First-principles data

Compound, Symmetry, Theory, Result
rutile tin(IV) oxide, -, LDA+U, hole mass (harmonic mean over directions) 1.491 m_e
WTiS2Se2, No. 187, PBE+D3(BJ), energy of formation -0.9 eV per atom